Computed values

Crystal  Space group  Case  Method  Remark  Result
rutile MgF2  -  Sn(Mg), with the pure elements as reservoirs  rev-vdW-DF2 with HSE06 band edges  not checked against measurements  formation energy with Fermi level in mid gap 5.72 eV; most stable charge with Fermi level in mid gap 0.00 e
Pb2ZrTiO6  R3m  As(Zr), with the pure elements as reservoirs  HSE  a hybrid suits this metal reservoir poorly; not checked against measurements  formation energy with Fermi level in mid gap 7.34 eV; most stable charge with Fermi level in mid gap 1 e; formation energy with Fermi level at valence band top (charge +1) 5.38 eV; formation energy with Fermi level at valence band top (charge -1) 9.47 eV
corundum (Al2O3)  -  Sb(Al), in the growth that favours it most, with chemical potentials relative to the elements of 0 eV for Sb and -4.66 eV for Al  r2SCAN with HSE06 band edges  not checked against measurements  formation energy with Fermi level in mid gap 3.82 eV
4H-SiC  -  Cl(i), with the pure elements as reservoirs  HSE  a lower state may be missing; not checked against measurements  formation energy with Fermi level in mid gap 8.21 eV; most stable charge with Fermi level in mid gap 1 e; formation energy with Fermi level at valence band top (charge +1) 6.64 eV; formation energy with Fermi level at valence band top (charge 0) 9.45 eV; formation energy with Fermi level at valence band top (charge -1) 12.36 eV
beta-Si3N4  P63/m  O(i), with the pure elements as reservoirs  r2SCAN with HSE06 band edges  a lower state may be missing; not checked against measurements  formation energy with Fermi level in mid gap 1.03 eV; most stable charge with Fermi level in mid gap -2 e
3R-MoS2  R3m  interstitial H, with the pure elements as reservoirs  r2SCAN+rVV10 with HSE06 band edges  a lower state may be missing; not checked against measurements  formation energy with Fermi level in mid gap 1.33 eV; most stable charge with Fermi level in mid gap 1 e
zinc-blende AlAs  F-43m  interstitial O, with the pure elements as reservoirs  HSE  a lower state may be missing; not checked against measurements  formation energy with Fermi level in mid gap -1.42 eV; most stable charge with Fermi level in mid gap 0.00 e; formation energy with Fermi level at valence band top (charge 0) -1.42 eV; formation energy with Fermi level at valence band top (charge -2) 0.79 eV
HfZrO4  P21  Bi(Zr), an ordered alloy, with the pure elements as reservoirs  r2SCAN with HSE06 band edges  not checked against measurements  formation energy with Fermi level in mid gap 7.94 eV; most stable charge with Fermi level in mid gap -1 e